crystal & space group & case & theory & remark & electron affinity [eV] & observed \\
\hline
trigonal In3PAsSb & P3m1 & (11-20) surface, thickness t = 4.3 Å & DFT-PBEsol & - & 3.67 & - \\
rhombohedral ordered InP0.5Sb0.5 & R3m & (11-20) surface, thickness t = 8.8 Å & PBE+D3 & - & 3.89 & - \\
wurtzite AlN & P63mc & (10-10) surface, 5.4 Å film & DFT-PBEsol & - & 3.19 & AlN (P63mc): electron affinity 1.9 eV \\
wurtzite InSb & P63mc & (10-10) surface, 15.9 Å film & DFT-PBEsol & - & 4.14 & InSb (phase not stated): electron affinity 4.59 eV (77 K) \\
ordered Sn0.75Ge0.25C & - & free-standing 2D crystal & DFT-PBEsol & - & 3.33 & - \\
trigonal calcium zirconate & P3m1 & (11-20) surface, thickness t = 5.3 Å & HSE06@PBE & - & 1.35 & - \\
baddeleyite (zirconium dioxide) & - & (1 0 0) surface, thickness t = 15.2 Å & DFT-r2SCAN & - & 3.57 & ZrO2 (phase not stated): electron affinity 2.07 eV \\
orthorhombic ordered Hf0.5Zr0.5O2 & Pmmn & (1 0 0) surface, thickness t = 7.1 Å & DFT-PBE & - & 2.42 & - \\
HfZrO3Te & - & neutral oxygen monovacancy (V_O) (site 3 of 3) in a sheet, 24-atom host supercell & HSE06@PBE & doubtful & 3.66 & - \\
trigonal ordered PbS0.5Se0.5 & P3m1 & (11-20) surface, thickness t = 10.4 Å & DFT-HSE06 & - & 3.85 & - \\
monoclinic BiSb3Te6 & Pm & free-standing 2D crystal, thickness 1 layer & PBE+D3(BJ) & - & 4.20 & - \\
rhombohedral ZnTiSb2 & R3m & free-standing 2D crystal, layer count 2 & DFT (LDA) & doubtful & 4.64 & - \\
monoclinic ordered Sc0.75Al0.25N & C2/m & (0 1 0) surface, thickness t = 6.2 Å & DFT-PBEsol & doubtful: the cells may differ in a second way, such as a distortion that only some of them made, so their differences needn't come from the stated change & 2.57 & - \\
rhombohedral yttria & R-3c & (0001) surface, thickness t = 5.1 Å & DFT-PBE & - & 1.33 & Y2O3 (Ia-3): electron affinity 1.84 eV \\
ZnTe & F-43m & (110) surface, 6.5 Å film & HSE06@PBE & - & 3.35 & ZnTe (zincblende, F-43m): electron affinity 3.53 eV \\
chalcopyrite-type zinc silicon phosphide & - & (1 1 0) surface, thickness t = 9.6 Å & DFT-PBE & - & 4.57 & - \\